According to r2SCAN meta-GGA, ThTeS (space group Pnma) has a G of 40 GPa and a Young's modulus E of 105 GPa.

At the r2SCAN+rVV10 level, rhombohedral antimony(III) selenide (space group R-3m) shows a G of 22 GPa and a Young's modulus E of 55 GPa.

According to r2SCAN meta-GGA, RhPtLiO4 (space group P2/m) has a G of 37 GPa and a Young's modulus E of 94 GPa.

At the r2SCAN+rVV10 level, 1T-HfS2 (space group P-3m1) shows a G of 27 GPa and a Young's modulus E of 66 GPa.

According to r2SCAN+rVV10, GeS (space group P213) has a G of 13 GPa and a Young's modulus E of 34 GPa.

According to r2SCAN meta-GGA, Al2GeO4F2 (space group P42/mnm) has a G of 123 GPa and a Young's modulus E of 308 GPa.

At the GGA-PBEsol level, TaNa2As2 (space group Ibam) shows a G of 9 GPa and a Young's modulus E of 24 GPa.

At the r2SCAN meta-GGA level, Ru7RhPt2 (space group R3m) shows a G of 142 GPa and a Young's modulus E of 371 GPa.

At the r2SCAN+rVV10 level, Cd3Hg2S5 (space group I-4m2) shows a G of 14.8 GPa and a Young's modulus E of 41.2 GPa.

According to DFT-LDA, Rh6SrAs4 (space group P-6m2) has a G of 74 GPa and a Young's modulus E of 197 GPa.

According to r2SCAN meta-GGA, Ti3YO6 (space group P-1) has a G of 83 GPa and a Young's modulus E of 210 GPa.

At the r2SCAN meta-GGA level, Ti2In2N (space group R-3m) shows a G of 56 GPa and a Young's modulus E of 145 GPa.

According to r2SCAN meta-GGA, Nd4TeSe5 (space group I-4) has a G of 31 GPa and a Young's modulus E of 79 GPa.

According to r2SCAN+rVV10, Al4In8SbAs11 (space group Pm) has a G of 32 GPa and a Young's modulus E of 82 GPa.

At the r2SCAN meta-GGA level, MgCa3O4 (space group I-43m) shows a G of 86 GPa and a Young's modulus E of 209 GPa.

At the r2SCAN+rVV10 level, Ba6Mg2Bi (space group P-62m) shows a G of 7 GPa and a Young's modulus E of 18 GPa.

According to r2SCAN+rVV10, Bi2PtNi (space group P-3m1) has a G of 38 GPa and a Young's modulus E of 102 GPa.

According to GGA-PBEsol, HgIn2SnP4 (space group I-4) has a G of 31 GPa and a Young's modulus E of 81 GPa.

At the r2SCAN+rVV10 level, AlGa2Ge3As3O18 (space group P42nm) shows a G of 144 GPa and a Young's modulus E of 362 GPa.

According to r2SCAN meta-GGA, Ti7TaC8 (space group Fm-3m) has a G of 208 GPa and a Young's modulus E of 498 GPa.

At the r2SCAN meta-GGA level, V2B2C (space group R-3m) shows a G of 209 GPa and a Young's modulus E of 496 GPa.

At the GGA-PBEsol level, Re3Hf3N (space group Fd-3m) shows a G of 125 GPa and a Young's modulus E of 322 GPa.

According to r2SCAN meta-GGA, CoAlSi (space group F-43m) has a G of 61 GPa and a Young's modulus E of 163 GPa.

According to r2SCAN meta-GGA, AlCu4 (space group I4/m) has a G of 48 GPa and a Young's modulus E of 131 GPa.

At the r2SCAN+rVV10 level, AgAu2TaTe4 (space group P-42c) shows a G of 15 GPa and a Young's modulus E of 38 GPa.

According to r2SCAN meta-GGA, Sc2CSe (space group R-3m) has a G of 87 GPa and a Young's modulus E of 211 GPa.

According to r2SCAN+rVV10, La4Mg3MnBi4 (space group P-42m) has a G of 28 GPa and a Young's modulus E of 71 GPa.

According to r2SCAN meta-GGA, Nb4N5 (space group P-6m2) has a G of 180 GPa and a Young's modulus E of 453 GPa.

According to r2SCAN+rVV10, Mo2Ta2O11 (space group R-3m) has a G of 29 GPa and a Young's modulus E of 73 GPa.

At the r2SCAN meta-GGA level, AlY2Si (space group P21/m) shows a G of 57 GPa and a Young's modulus E of 137 GPa.

According to r2SCAN+rVV10, Si2O3Cl2 (space group R-3) has a G of 4 GPa and a Young's modulus E of 10 GPa.

At the r2SCAN+rVV10 level, Ba3Sb2O (space group Pbam) shows a G of 22 GPa and a Young's modulus E of 54 GPa.